First-principles data

Formula  Space group  System  Theory  Result
ZnCN₂  I-42d, no. 122  C 1s photoelectron line, reference: graphite, in space group 194  r²SCAN  binding energy relative to the valence band maximum 285.41 eV; core-level shift (CLS) 1.01 eV; initial-state BE shift -0.19 eV; screening correction to the initial-state core-level shift 1.20 eV
ilmenite TiNiO₃  -  Ti 2p3/2 photoelectron line  r2SCAN+U  binding energy relative to the valence band maximum 458.14 eV
Zn4Te3Se  P-43m  Zn 2p core level, reference: zinc, in space group 194  r²SCAN  binding energy relative to the valence band maximum 1021.56 eV; core-level shift (CLS) -0.24 eV; initial-state BE shift -1.16 eV; screening correction to the initial-state core-level shift 0.93 eV
stannite Cu2HgGeS4  I-42m  Hg 4f7/2 core level  HSE  binding energy relative to the valence band maximum 98.61 eV
delafossite AgAlO2  R-3m  O 1s core level, reference: IrO2, in space group 136  r²SCAN  binding energy relative to the valence band maximum 529.30 eV; core-level shift (CLS) -0.70 eV; initial-state BE shift -2.47 eV; screening correction to the initial-state core-level shift 1.77 eV
Hg3CdS4  I-42m  Hg 4f core level, reference: mercury, in space group 166  r²SCAN  binding energy relative to the valence band maximum 99.30 eV; core-level shift (CLS) -0.60 eV; initial-state BE shift -1.20 eV; screening correction to the initial-state core-level shift 0.59 eV
ordered Mg₀.₅Zn₀.₅Se  I-42d, no. 122  Se 3d photoelectron line, reference: 2H-NbSe2, in space group 194  r²SCAN  binding energy relative to the valence band maximum 53.00 eV; core-level shift (CLS) -0.10 eV; initial-state BE shift -1.14 eV; screening correction to the initial-state core-level shift 1.05 eV
CuO  P4₂/mmc, no. 131  O 1s photoelectron line, reference: IrO2, in space group 136  r²SCAN  binding energy relative to the valence band maximum 529.46 eV; core-level shift (CLS) -0.54 eV; initial-state BE shift -1.03 eV; screening correction to the initial-state core-level shift 0.49 eV
V₂TaO₆  Amm2, no. 38  Ta 4f7/2 photoelectron line  r2SCAN+U  binding energy relative to the valence band maximum 25.36 eV
BaMn₂P₄O₁₄  P-1, no. 2  O 1s photoelectron line  HSE  binding energy relative to the valence band maximum 528.29 eV
orthorhombic CuGeO₃  -  Cu 2p3/2 photoelectron line  HSE  binding energy relative to the valence band maximum 929.28 eV
AuAsO₄  C2/c, no. 15  As 3d photoelectron line, reference: arsenic, in space group 166  r²SCAN  binding energy relative to the valence band maximum 42.23 eV; core-level shift (CLS) 0.53 eV; initial-state BE shift -0.75 eV; screening correction to the initial-state core-level shift 1.28 eV
GdNbO4  C2/c  Nb 3d core level, reference: niobium, in space group 229  r²SCAN  binding energy relative to the valence band maximum 204.41 eV; core-level shift (CLS) 2.11 eV; initial-state BE shift 0.22 eV; screening correction to the initial-state core-level shift 1.90 eV
monoclinic Ga₂S₃  -  Ga 2p photoelectron line, reference: gallium, in space group 64  r²SCAN  binding energy relative to the valence band maximum 1117.02 eV; core-level shift (CLS) 0.62 eV; initial-state BE shift -0.54 eV; screening correction to the initial-state core-level shift 1.16 eV
antiperovskite SnCa₃O  Pm-3m, no. 221  Ca 2p3/2 photoelectron line  HSE  binding energy relative to the valence band maximum 345.51 eV
luzonite-type In₀.₇₅Ga₀.₂₅As  P-43m, no. 215  In 3d5/2 photoelectron line  HSE  binding energy relative to the valence band maximum 441.28 eV